First-principles data

| Crystal | Symmetry | Case | Functional | Remark | Result | observed |
|---|---|---|---|---|---|---|
| GeSi9 | I-4m2 | - | DFT (PBE) | doubtful: it includes the strain energy of another functional's geometry | ΔEf 0.01 eV/atom | - |
| ZnSiN2 | R3m | (11-20) surface, 9.3 Å film | DFT (PBE) | - | E_vac − E_VBM 5.40 eV | - |
| TiGeO4 | Cmmm, #65 | - | DFT (PBE) | - | unit-cell edge length a 6.478 angstrom; unit-cell parameter b 6.505 angstrom; unit-cell edge length c 2.920 angstrom; crystal density 4.980 g/cc; nearest-neighbor distance averaged over all atoms 1.930 angstrom; minimum nearest-neighbour distance 1.915 angstrom | - |
| WMo | Imma | (001) surface, 4.4 Å film | DFT (PBEsol) | - | surface energy γ 3.19 J/m² | - |
| InGaS2 | P63mc, #186 | 2D sheet, 3L | rVV10 | doubtful | electron affinity 5.54 eV | - |
| Bi2Sb2Se3Te2S | Cm, #8 | - | HSE06 hybrid DFT | - | computed band gap Eg 0.41 eV | - |
| Ge3SSeTe | P3m1, #156 | indium atom occupying a germanium lattice site (next to 3 S and 3 Se), 1/12 substitution | LAK | doubtful: it includes the strain energy of another functional's geometry | substitution energy E_sub -0.69 eV | - |
| MgZnO2 | P3m1, #156 | - | DFT (PBEsol) | - | mean atomic volume 11.8 Å³ per atom | - |
| Hg2Zn2SeSTe2 | Pm, #6 | - | Stillinger-Weber (force field) | - | bulk modulus 64 GPa | - |
| (11-20) WAlN2 surface | P3m1, #156 | d_slab = 4.5 Å | DFT (PBE) | - | density of states within about 0.2 eV of the Fermi energy 0.241 states/eV per atom | - |
| NaLi2Sc3N3Cl3 | Cm | (010) surface, 10.0 Å film | HSEsol | - | electron affinity 1.77 eV | - |
| (11-20) Y3C2I surface | P-3m1, #164 | d_slab = 5.6 Å | r2SCAN meta-GGA | doubtful: it includes the strain energy of another functional's geometry | surface energy γ 1.49 J/m² | - |
| (11-20) InGaPSb surface | R3m, #160 | d_slab = 8.6 Å | DFT (PBE) | - | computed band gap Eg 0.85 eV | - |
| Ta2VC3 | Immm, #71 | - | PET-MAD-S 1.6 (machine-learned potential) | - | modulus of rigidity (Hill average) 159.3 GPa; Young's modulus (Voigt–Reuss–Hill average) 394.2 GPa; ν_VRH 0.237; longitudinal wave speed cL in a polycrystal 6.231 km/s; polycrystalline transverse sound velocity 3.657 km/s; Debye temperature ΘD from the average sound velocity 552.4 K | - |
| CuAu-I GaAlAs2 | - | - | GFN1-xTB (tight binding) | - | bulk modulus 62 GPa | - |
| (110) chalcopyrite copper gallium selenide surface | - | d_slab = 5.9 Å | HSE06+D3(BJ) | - | electron affinity 4.54 eV | CuGaSe2 (I-42d): electron affinity = 4 eV |